Simulation summary

DFT (r2SCAN) gives triclinic SrCaYBiO6 in P-1 a bulk modulus B0 of 132 GPa.
DFT (r2SCAN) gives orthorhombic Sr2Pd2Cd in Immm a bulk modulus B0 of 55 GPa.
DFT (r2SCAN) gives rhombohedral MnFe8 in R-3 a bulk modulus B0 of 158 GPa.
r2SCAN+U predicts that orthorhombic Sr2CuF6 in Cmce has a bulk modulus B0 of 73 GPa.
DFT (r2SCAN) predicts that cubic La4Os6O19 in I23 has a bulk modulus B0 of 144 GPa.
DFT (r2SCAN) gives Mn3Co4Ge in Im-3m a bulk modulus B0 of 208 GPa.
r2SCAN+rVV10 predicts that Cd3CrO6 in P-1 has a bulk modulus B0 of 89 GPa.
DFT (r2SCAN) predicts that tetragonal AgCuHgGeS4 in I-4 has a bulk modulus B0 of 69 GPa.
DFT (r2SCAN) predicts that orthorhombic Sc3RuB7 in Cmcm has a bulk modulus B0 of 204 GPa.
DFT (r2SCAN) predicts that orthorhombic CoB in Pnma has a bulk modulus B0 of 326 GPa.
r2SCAN+rVV10 gives Cs2SiSe2S in C2/m a bulk modulus B0 of 17 GPa.
r2SCAN+U gives monoclinic Li7V5O12 in C2/m a bulk modulus B0 of 121 GPa.
r2SCAN+rVV10 predicts that triclinic Cu13Si2 in P-1 has a bulk modulus B0 of 170 GPa.
DFT (r2SCAN) predicts that Mg3Rh4Sb in R-3m has a bulk modulus B0 of 147 GPa.
DFT (r2SCAN) predicts that orthorhombic Hg5O4Br2 in Ibam has a bulk modulus B0 of 53 GPa.
DFT (r2SCAN) predicts that rhombohedral LuMoC2 in R-3m has a bulk modulus B0 of 242 GPa.